First-principles data

Q: What does HSE06+SOC give for In0.1875Ga0.8125As0.5625P0.4375/In0.4375Al0.3125Ga0.25P on GaAs(001)?
A: The conduction band offset of In0.4375Al0.3125Ga0.25P with respect to In0.1875Ga0.8125As0.5625P0.4375 is 0.139 eV, the valence band offset of In0.1875Ga0.8125As0.5625P0.4375 with respect to In0.4375Al0.3125Ga0.25P is 0.485 eV, the calculated Eg(In0.1875Ga0.8125As0.5625P0.4375) is 1.52 eV and the calculated Eg(In0.4375Al0.3125Ga0.25P) is 2.15 eV.

Task: estimate the r²SCAN+rVV10 result for P63/mmc Pt2B(0001) on F-43m AlSb(110), fit 3.
Answer: shortest interatomic distance across the interface 2.42 Å and interface dipole 1.05 eV

Q: What does r²SCAN+rVV10 give for hexagonal NiSb (10-10) on top of rhombohedral Al2O3 (11-23) (remark: this method failed a lab check: work of separation)?
A: The work of separation W_sep is 0.713 J m⁻².

Q: What does r²SCAN+rVV10 give for Sc2Bi (P4/nmm, No. 129)?
A: The volume is 24.2 A^3/atom.

Task: estimate the DFT-r2SCAN result for InAs (001) with a NbSi2 overlayer.
Answer: specific interfacial energy 1.26 J m⁻²

Task: estimate the r²SCAN+rVV10 result for fcc Au (111) on top of B2 YAg (111).
Answer: work of separation W_sep 3.20 J m⁻², shortest interatomic distance across the interface 2.82 Å and work function difference (Au minus YAg) 2.59 eV

Task: estimate the r²SCAN+rVV10 with HSE06 band edges result for Fm-3m NaI(100) on I4/mmm Rb2CaH4(001), fit 2.
Answer: valence band offset of NaI with respect to Rb2CaH4 -0.888 eV and conduction band offset of NaI with respect to Rb2CaH4 -0.847 eV

Q: What does r²SCAN+rVV10 give for trigonal Sc2C (0001) on top of fluorite CaF2 (111) (remark: this method failed a lab check: work of separation)?
A: The work of separation W_sep is 0.824 J m⁻².

Task: estimate the r²SCAN+rVV10 result for tetragonal V3B2 (201) on top of perovskite CaSnO3 (001).
Answer: shortest interatomic distance across the interface 1.94 Å and interface dipole 0.945 eV

Task: estimate the r²SCAN+rVV10 result for orthorhombic YF3 (010) on top of tetragonal GeO2 (110).
Answer: work of separation W_sep 0.790 J m⁻², shortest interatomic distance across the interface 1.83 Å and interface dipole -1.08 eV

Task: estimate the r²SCAN+rVV10 result for trigonal La2O2S (0001) on top of tetragonal LaOF (101).
Answer: work of separation W_sep 1.79 J m⁻², shortest interatomic distance across the interface 2.32 Å and interface dipole -0.287 eV

Task: estimate the r²SCAN+rVV10 result for Pnma LaCrO3(100) on R3m BaTiO3(11-20).
Answer: work of separation W_sep 3.14 J m⁻², shortest interatomic distance across the interface 1.99 Å and interface dipole -0.0342 eV

Q: What does r²SCAN+rVV10 with HSE06 band edges give for SiH on PbI2 (remark: this method failed a lab check: barrier for holes)?
A: The valence band offset of PbI2 with respect to SiH is -1.23 eV.

Q: What does r²SCAN+rVV10 give for hexagonal Ru (10-10) on top of TaN (10-10) (P-6m2)?
A: The work of separation W_sep is 3.15 J m⁻², the shortest interatomic distance across the interface is 2.09 Å and the work function difference (Ru minus TaN) is -0.614 eV.

Task: estimate the r²SCAN+rVV10 with HSE06 band edges result for the rock-salt KI (100)/cubic Sc2O3 (100) interface, fit 2.
Answer: valence band offset of KI with respect to Sc2O3 1.18 eV and conduction band offset of KI with respect to Sc2O3 0.201 eV

Task: estimate the r²SCAN+rVV10 result for Al2Si8C9O (Pmc2_1, No. 26).
Answer: volume 10.5 A^3/atom

Task: estimate the r²SCAN+rVV10 with HSE06 band edges result for a hexagonal Cr2AlC (0001) contact on cubic ZnS (111)B, fit 2 (remark: this method failed a lab check: a barrier's change between two metals on one substrate).
Answer: n-type SBH 1.16 eV and p-type SBH 2.24 eV

Task: estimate the r²SCAN+rVV10 with HSE06 band edges result for Fm-3m KF(100) on F-43m GaN(110).
Answer: valence band offset of KF with respect to GaN -3.78 eV and conduction band offset of KF with respect to GaN 1.62 eV

Q: What does r²SCAN+rVV10 with HSE06 band edges give for the cubic BaO (100)/palmierite-type Ba3V2O8 (01-12) interface?
A: The valence band offset of BaO with respect to Ba3V2O8 is 2.53 eV and the conduction band offset of BaO with respect to Ba3V2O8 is 0.413 eV.

Task: estimate the DFT-r2SCAN result for Mg2TiIr2 (I4/mmm).
Answer: volumetric mass density 10.03 g/cc, decomposition energy ΔEd (compound minus competing phases) -16 meV per atom, energy of cohesion 5.18 eV per atom and electronic density of states at the Fermi level N(EF) 0.07 per eV per atom

Q: What does r²SCAN+rVV10 with HSE06 band edges give for an orthorhombic NiSi (001) contact on ferroelectric orthorhombic HfO2 (100) (remark: this method failed a lab check: a barrier's change between two metals on one substrate)?
A: The n-type SBH is 1.48 eV and the p-type SBH is 4.56 eV.

Task: estimate the r²SCAN+rVV10 with HSE06 band edges result for the rock-salt LiF (100)/cubic GaP (110) interface, fit 2.
Answer: valence band offset of LiF with respect to GaP -5.26 eV and conduction band offset of LiF with respect to GaP 4.38 eV

Q: What does DFT-r2SCAN give for Mn2Fe3Si (R-3m)?
A: The B0 is 130 GPa.

Q: What does DFT-r2SCAN give for InSn2ON3 (R-3m)?
A: The B0 is 173 GPa.